DFT results

crystal, symmetry, theory, atomic volume [Å³ per atom]
CmCdO2, P4/mmm, TM, 15.0
CsLiSeO4, F-43m, DFT (PBEsol), 19.3
HfIn2Nb3, P1, r2SCAN meta-GGA, 19.7
SiSO, I212121, r2SCAN meta-GGA, 18.5
CrZn4Ir4, Cm, SevenNet-0 (machine-learned potential), 14.2
Au3TaSe4, P-43m, HSE06 hybrid DFT, 28.6
C3HfSi2, Imm2, r2SCAN meta-GGA, 12.0
Cd3PbSe4, I-42m, SOGGA, 30.4